First-principles data

* 2H-aluminum nitride, Zr–Sc defect pair (Zr_Al–Sc_Al), charge 0, spin 1/2, about C1 symmetry, nucleus: N with 3 Al at 1.86 to 1.89 Å and 1 Zr at 2.12 Å, 2.12 Å from the atom with the most spin: DD-PBE0 on HSE06 geometries ¹⁴N isotropic hyperfine coupling constant 10.2 MHz, nitrogen-14 anisotropic hyperfine parameter (A∥ − a)/2 1.72 MHz, e²Qq/h (¹⁴N) -0.95 MHz, atomic spin population (Voronoi partitioning) 0.036 electrons
* amorphous In-Zn oxide (In:Zn = 1:1), O atom (bonded to 3 In and 1 Zn; 3.41 Å from the defect) at interstitial H (charge -1; as H on metal; nearest metals Zn at 1.6 Å, In at 2.0 Å, Zn at 2.4 Å, Zn at 2.7 Å and Zn at 3.1 Å): r2SCAN meta-GGA (remark: not checked against measurements; a learned potential made the glass; usually not the lowest form at this charge; includes a lasting rearrangement of the glass; without the cell's charged background, about 0.2 eV higher per unit of positive charge; with the core hole its sign may differ) initial-state O 1s core-level shift (CLS) from the mean O binding energy in the defect-free film 0.00 eV, defect-induced initial-state shift in the O 1s binding energy of the same atom -0.45 eV
* Ba5Sn4O13 (space group I4/mmm): DD-PBE0 on r2SCAN+rVV10 geometries calculated VBM–CBM gap 3.4 eV
* t-Hf0.5Zr0.5O2 (101) slab in vacuum (P42/nmc, 6 cation layers), indexed on a 3.6 × 3.6 × 5.2 Å cell, Hf and Zr in alternate planes, with 2 H2O taken up on each face, doped with 1 La for Hf and 1 interstitial H per 45 Å² cell, dopants in the outermost cation layer at the face with the higher vacuum level before doping: PBEsol on r2SCAN+rVV10 geometries (remark: the same calculation in r2SCAN+rVV10 missed its lab check) E_seg vs. slab center (negative favors segregation) -1.613 eV per La
* m-hafnia, W–Al defect pair (W_Hf–Al_Hf), charge -1, spin 1, about C1 symmetry, nucleus: Hf with 7 O at 2.03 to 2.27 Å, 3.3 Å from the atom with the most spin: DD-PBE0 on HSE06 geometries (remark: hardly checked against measurements for such a metal; the isotropic part lacks core polarization) isotropic hyperfine coupling constant of ¹⁷⁷Hf 4.89 MHz, ¹⁷⁷Hf dipolar HFC A_dip (A∥ = A_iso + 2A_dip) 0.23 MHz
* hydroxylated wurtzite ZnO(0001) with 5.6 bridging OH/nm², reaction O-GaCl2* + H2O → O-GaCl(OH)* + HCl (co-reactant's ligand exchange; following O-H* + GaCl3 → O-GaCl2* + HCl; the grafted Ga is bonded to one O and one OH of the surface), 1.08 nm² surface cell: RPBE//r2SCAN+rVV10 (remark: not checked against measurements; the polar slab has an unscreened field; the reference surface relaxed to a lower form) E_ads before reaction (negative = bound) -0.65 eV, reaction energy ΔE, separated reactants → separated products 2.35 eV, reaction energy at the most stable site found, from separated reactants to separated products 0.51 eV
* the reaction CH3C(O)2CHC(CH)O* → CH3C(O)2CHC(C)O* + H* on Ir(100): optB88-vdW//rev-vdW-DF2 (remark: the same calculation in rev-vdW-DF2 missed its lab check) activation energy from the adsorbed reactant 0.94 eV
* interstitial H in amorphous In-Mg-Zn oxide (In:Mg:Zn = 3:1:2), mean over sites: HISS + transition-state theory with r2SCAN prefactors (remark: a learned potential made the glass; not checked against measurements) log10(rate/s⁻¹) at T = 100 °C, Grotthuss-type proton hop from O to O with the lowest barrier, charge +1 6.1, log10(rate/s⁻¹) at T = 250 °C, Grotthuss-type proton hop from O to O with the lowest barrier, charge +1 7.9, log10(rate/s⁻¹) at T = 400 °C, Grotthuss-type proton hop from O to O with the lowest barrier, charge +1 9.0
* single Pt atom adsorbed at an A-type, square-microfaceted step of Cu(111): transition-state theory on PBEsol with r2SCAN+rVV10's prefactor (remark: the same calculation in r2SCAN+rVV10 missed its lab check on barriers; the adatom is metastable, as it's lower once it enters or rearranges the surface; the prefactor is assumed, and may be tenfold off; only a scale, as the barrier is under 3 kT) step-edge exchange rate per path for adatom descent at 250 °C 8.7e+10 s⁻¹, step-edge exchange rate per path for adatom descent at 400 °C 1.6e+11 s⁻¹
* zinc-blende indium(III) antimonide (space group F-43m), K on the In site, each chemical potential set to the energy per atom of the pure element: HSE06 hybrid DFT (remark: an unsure finite-size correction; not converged with the cell's size; not checked against measurements) defect formation enthalpy with the Fermi energy at midgap 2.10 eV, favored charge state for the Fermi level at the gap center 0.00 e, E_form at the VBM (q = 0) 2.10 eV
* (CH3)3CNH2 adsorbed on ethylbenzene-precovered Mo(110) (1.7 PhEt/nm²), 1.75 nm² cell, PhEt: ethylbenzene: rev-vdW-DF2 (remark: the search may have missed a lower arrangement of the layer) shortest N–Mo bond length between adsorbate and surface 2.34 Å, adsorbate C–C bond length 1.53 Å, r(C–N) within the adsorbate 1.51 Å
* the reaction CF2* → CF* + F* on Rh(100): harmonic transition-state theory on rev-vdW-DF2 (remark: this method missed its lab check on barriers) log10 of the forward rate constant in s⁻¹ at 200 °C 9.6, log10 of the forward rate constant in s⁻¹ at 300 °C 10.1, log10 of the forward rate constant in s⁻¹ at 400 °C 10.5, log10 k_b (s⁻¹ per site, unit coverages) at 300 °C 2.0